Task: estimate the r²SCAN result for P-doped Σ7 (21-30)[0001] symmetric tilt grain boundary of hcp Ru (1 solute atom per 0.61 nm²) (remark: not checked against measurements; the host has moments that may be an artifact).
Answer: E_seg^FS (substitutional site in bulk Ru → as-cleaved surface site, negative = bound) -3.21 eV